With DFT-PBEsol, we obtain for ZnIn₃AsTe₄ (P1) (P1 configuration, 44% heteroatomic pairs) a formation energy per atom of -0.28 eV/atom. With DFT (LDA), we obtain for Mg₂ZnGeO₄ (C2/m) (remark: doubtful: it includes the strain energy of another functional's geometry) a formation energy per atom of -2.07 eV/atom. Calculations on La₄Sc₂O (I4/mmm) with DFT (LDA) yield a formation energy per atom of -0.63 eV/atom. Calculations on La₃CuSiSe₇ (P6₃) with PET-MAD-S 1.6+D3(BJ) (machine-learned potential) yield a formation energy per atom of -1.71 eV/atom. Calculations on CaAg₂SnSe₄ (I4̄2m) with DFT-PBEsol yield a formation energy per atom of -0.59 eV/atom. Calculations on Ir₄Rh₄Zn₄Al₃Ge (P4̄2m) with DFT-HSE06 yield a formation energy per atom of -0.84 eV/atom. With DFT-HSE06, we obtain for CoGe₂ (cobalt digermanide) (C2/m) (remark: doubtful: it includes the strain energy of another functional's geometry) a formation energy per atom of 0.10 eV/atom. Calculations on HfZr₃Se₈ (P4̄m2) with DFT-PBEsol yield a formation energy per atom of -1.08 eV/atom.